At the r2SCAN with HSE06 band edges level, a Mg_Y center in orthorhombic LaYO3 (Pnma) shows a number of unpaired electrons (q = +1) of 0.00, a number of unpaired electrons (q = 0) of 1 and a number of unpaired electrons (q = -1) of 0.00.
According to r2SCAN+rVV10, Fm-3m PbSe(110) on Pnma LaYO3(001) has a potential step due to the interface dipole of 0.42 eV.
At the r2SCAN meta-GGA level, Y2Pt (Cmc2_1) shows an EFG tensor eigenvalue V_zz for Pt of -15.1 ×10²¹ V/m² and a η of the EFG at Pt of 0.33.
At the r2SCAN with HSE06 band edges level, a B_i center in CsNbB2O6 (Pmn2_1) (at the allowed chemical potentials that minimize its formation energy) shows an E_form (E_F at midgap) of -1.47 eV.
At the r2SCAN with HSE06 band edges level, a Rh/InGaAs2(001) Schottky junction (remark: this method failed a lab check: a barrier's change between two contacts on one III–V crystal; this method failed a lab check: a barrier's change between two nitrides or other such compounds on Si or Ge) shows an n-SBH of 0.08 eV and a p-SBH of 0.44 eV.
At the r2SCAN+U level, BaEuPBr (R3m) shows a θ_CW of -1.5 K.
According to r2SCAN with spin–orbit coupling, Ni2Pd (Pnma) has a magnetocrystalline anisotropy K of 0.77 MJ/m³ and an E_MAE of 0.088 meV per magnetic atom.
At the r2SCAN with spin–orbit coupling level, TaCrB4 (P6/mmm) shows an orbital magnetic moment of chromium with spins along c of 0.032 Bohr magnetons and an orbital magnetic moment of chromium with spins along the a axis of 0.007 Bohr magnetons.